Simulation summary

Task: estimate the rev-vdW-DF2 result for an adlayer of atomic Ru on Ru/Si-terminated CsCl-type RuSi(110) (slab cell with a surface area of 0.97 nm²) (remark: not checked against measurements; the program warned about an electronic state).
Answer: mean formation energy per adsorbate (16.5 per nm², against Ru(s)) 0.70 eV